Task: estimate the r²SCAN result for rhombohedral RuCo2Ni2 (R-3m, no. 166) (biaxial ε∥ = -0.8%, (0001) plane) (remark: without LO-TO splitting).
Answer: maximum zone-center phonon frequency (no LO-TO splitting) 285 cm-1

Q: What does GGA-PBEsol give for tetragonal Eu3Zn2Ga (P4/mmm, no. 123)?
A: The a-axis length is 3.656 Å, the unit-cell edge length c is 10.92 Å, the mass per unit volume is 7.467 g/cm3, the mean NN distance is 3.159 Å and the mean separation ⟨d⟩ between europium and its 8 closest neighbors is 3.162 Å.

Q: What does MS-B86bl give for CsNa2Au3Br6 (C2/m) (remark: doubtful: it includes the strain energy of another functional's geometry)?
A: The heat of formation is -0.9 eV/atom.

Q: What does MACE-MPA-0+D3(BJ) (machine-learned potential) give for trigonal LaPbSbO6 (P312, no. 149) (remark: without LO-TO splitting)?
A: The maximum zone-center phonon frequency (no LO-TO splitting) is 623 cm-1.

Q: What does LAK give for cubic MoMn2Al (Fm-3m, no. 225) (biaxial ε∥ = -4.5%, (001) plane) (remark: doubtful)?
A: The calculated E_gap is 0.0 eV.

Q: What does r²SCAN give for cubic MnRhPtAl (F-43m, no. 216)?
A: The lowest optical phonon frequency at Γ (imaginary shown as negative) is 160.9 cm-1.

Q: What does PET-OMat-S (machine-learned potential) give for orthorhombic In4PNSb2 (Amm2, no. 38)?
A: The lowest optical phonon frequency at Γ (imaginary shown as negative) is 35.60 cm-1.

Task: estimate the HISS result for Tl2H2I3Br (Fmm2) (+1% biaxial strain in the (001) plane).
Answer: calculated minimum direct band gap 3.045 eV, ΔE vs. the undeformed cell 0.541 meV atom⁻¹ and half-trace of the in-plane stress tensor (compression negative) 0.256 GPa

Q: What does r²SCAN give for pyrite-type plumbic oxide?
A: The lowest optical phonon frequency at Γ (imaginary shown as negative) is 28.39 cm-1.

Q: What does HSE give for monoclinic SrV2O6 (strontium metavanadate) (C2/m, no. 12) (under 6 GPa)?
A: The calculated minimum direct band gap is 4.075 eV.

Q: What does LC-ωPBE give for trigonal Li3YAs2 (P-3m1, no. 164)?
A: The calculated minimum direct band gap is 6.111 eV.

Q: What does mBEEF give for tetragonal ZrAuGe2 (P4/nmm, no. 129) (remark: doubtful: the cell isn't fully relaxed)?
A: The average volume per atom is 18 Å^3/atom.